{"formula": "O₃SrTa", "sg": "I4/mcm", "case": "+1.5% uniaxial strain along [110], other dimensions held", "xc": "r²SCAN", "mean distance to the nearest neighbour [Å]": 2.178, "shortest distance from O to its first shell of neighbours [Å]": 2.018, "longest distance from O to its first shell of neighbours [Å]": 2.048}
{"formula": "Co₃FeMnNi₃", "sg": "P4mm", "case": "+1.2% biaxial strain in the (001) plane", "xc": "GGA-PBEsol", "strain normal to the (001) plane [%]": -1.305}
{"formula": "Al₃InP₂Sb₂", "sg": "Cmm2", "xc": "MACE-MPA-0 (machine-learned potential)", "elastic Debye temperature [K]": 306.3}
{"formula": "Ag₄As₂Mg", "sg": "R-3m", "xc": "vdW-DF-cx", "density of states within about 0.2 eV of the Fermi level [states/eV per atom]": 0.133}